DFT results

Mo5B2P in Fmmm, S substituting for P, 1 in 4 by r2SCAN -> DOS within ~0.4 eV of E<sub>F</sub> 0.611 states/eV per atom
TiAl3 in I4/mmm, Re substituting for Ti (site 1 of 2), 25% Re by revTPSS -> DOS within ~0.4 eV of E<sub>F</sub> 0.460 states/eV per atom